Al2Cu4Ti3 (I4/mmm, tetragonal) / r2SCAN / enthalpy of formation: -0.22 eV/atom